| Crystal | Case | Functional | Remark | 1-sigma scatter of the oxygen 1s core-electron binding energy shift (ΔCEBE) across 32 sites [eV] |
|---|---|---|---|---|
| amorphous InGaZnO4 of low density (5.53 g/cm³) | hydroxyl's O at interstitial H (charge +1) | HSE06 ΔSCF on r2SCAN geometries | a learned potential made the glass; some sites aren't minima in HSE06; some sites include a lasting rearrangement of the glass | 0.46 |